First-principles data

We ran r2SCAN meta-GGA on Cd5Ni4Pd2Zn in I4/mmm (at p = 4.5 GPa) (remark: without LO-TO splitting) and found that its highest zone-center phonon is 246 cm-1.